DFT results

Ti3GaO [Cmcm], (110) surface, 11.8 Å film
functional: SG4
remark: doubtful: it includes the strain energy of another functional's geometry
surface energy: 2.3 J/m2

BaNiGe [Pnma], (100) surface, 11.7 Å film
functional: GGA-PBEsol
surface energy: 0.7 J/m2

scandium monotelluride (ScTe) [P4/nmm, no. 129], (110) surface, 14.1 Å thin film
functional: r2SCAN+SOC
remark: doubtful: it includes the strain energy of another functional's geometry
surface energy: 0.4 J/m2

Sc2V3O8(100) surface [C2/m, no. 12], 5.0 Å thin film
functional: r²SCAN
surface energy: 1.7 J/m2

PtPdTe2Se2(010) surface [Pc, no. 7], 6.5 Å thin film
functional: SevenNet-0 (machine-learned potential)
surface energy: 0.1 J/m2

V5Cr(10-10) surface [P63/mmc, no. 194], 4.3 Å thin film
functional: GGA-PBEsol
surface energy: 2.8 J/m2

plutonium diantimonide (PuSb2) [Cmce, no. 64], (110) surface, 6.5 Å thin film
functional: PET-OMat-S (machine-learned potential)
surface energy: 0.6 J/m2

Ta3MoAs3P(010) surface [Cm, no. 8], 8.4 Å thin film
functional: r2SCAN+SOC
remark: doubtful: it includes the strain energy of another functional's geometry
surface energy: 2.4 J/m2

Sc8RuCu2 [C2/m], (110) surface, 4.5 Å film
functional: GGA-PBEsol
surface energy: 1.4 J/m2

SrAu3Sn2 [C2/m], (110) surface, 9.2 Å film
functional: HSE
remark: doubtful: it includes the strain energy of another functional's geometry
surface energy: 0.6 J/m2

CaCo2Si2N(100) surface [I4/mmm, no. 139], 7.4 Å thin film
functional: r²SCAN
surface energy: 2.0 J/m2

Au5Zn2Al2(010) surface [C2/m, no. 12], 8.7 Å thin film
functional: GGA-PBEsol
surface energy: 0.9 J/m2